Simulation summary

w-aluminum nitride, hydrogen-lithium pair (H_i–Li_Al), charge 0, spin 1/2, about Cs symmetry, nucleus: Al with 4 N at 1.88 to 1.90 Å, 4.63 Å from the atom with the most spin, mean of 2 alike / r2SCAN on HSE06 geometries / quadrupole coupling constant CQ(²⁷Al) -1.99 MHz / spin density integrated over the atom's Voronoi cell 0.004 electrons
alpha-Al2O3 [R-3c], Na on Al's site, charge +1, spin 3/2, about C3 symmetry, nucleus: Al with 6 O at 1.81 to 2.03 Å, 1.88 Å from the atom with the most spin, mean of 3 alike / hybrid DFT (HSE06) (remark: the ground state is unsure) / quadrupole coupling constant CQ(²⁷Al) -5.10 MHz / η_EFG 0.78 / spin density integrated over the atom's Voronoi cell -0.007 electrons / s-orbital spin population in the atom's PAW sphere -0.003 electrons / p contribution to the site's PAW-sphere spin magnetisation -0.004 electrons / d contribution to the site's PAW-sphere spin magnetisation -0.001 electrons